Simulation summary

Task: estimate the r2SCAN result for the (001) surface of MgTi4Co5 (P4/mmm).
Answer: work function 3.26 eV